DFT results

BaLa2Ru in R3m by r2SCAN => resistivity times mean free path along worst axis 76.4 ×10⁻¹⁶ Ω m²
K2Pd3PaS6 in Fmmm by r2SCAN => resistivity times mean free path along worst axis 440 ×10⁻¹⁶ Ω m²
Ca4Cu5Si3 in Cm by r2SCAN => resistivity times mean free path along worst axis 81.6 ×10⁻¹⁶ Ω m²
Sr3Cu4Ge4 in Immm by r2SCAN => resistivity times mean free path along worst axis 29.4 ×10⁻¹⁶ Ω m²
Y3IrSi2 in Pnma by r2SCAN => resistivity times mean free path along worst axis 98.1 ×10⁻¹⁶ Ω m², spin polarisation of current 30 %
Y2Pd3Ge2 in C2/m by r2SCAN => resistivity times mean free path along worst axis 39.0 ×10⁻¹⁶ Ω m²
CaCuAuSi2 in I-4m2 by r2SCAN => resistivity times mean free path along worst axis 15.8 ×10⁻¹⁶ Ω m²
Sr3AlSi3 in C2/m by r2SCAN => resistivity times mean free path along worst axis 106 ×10⁻¹⁶ Ω m²